First-principles data

According to DD-PBE0 on HSE06 geometries, a Be-for-Al substitution adjacent to a N vacancy in wurtzite aluminum nitride [P6₃mc] (charge -1, spin 1/2, about Cs symmetry, nucleus: N with 4 Al at 1.88 to 1.90 Å, 1.9 Å from the atom with the most spin) has a ¹⁴N Fermi contact hyperfine constant of 17.5 MHz, a nitrogen-14 anisotropic hyperfine parameter (A∥ − a)/2 of 1.51 MHz, a ¹⁴N nuclear quadrupole coupling constant of 0.13 MHz and a N↑ − N↓ in the atom's Voronoi cell of 0.035 electrons.
According to r2SCAN on HSE06 geometries, a Be-for-B substitution adjacent to a N vacancy in c-boron nitride (charge +1, spin 1/2, about C3v symmetry, nucleus: N with 4 B at 1.49 to 1.61 Å, 1.49 Å from the atom with the most spin, mean of 3 alike) (remark: in a test radical the isotropic part was over 25% off the all-electron value) has a ¹⁴N Fermi contact hyperfine constant of 0.94 MHz and a nitrogen-14 anisotropic hyperfine parameter (A∥ − a)/2 of 1.28 MHz.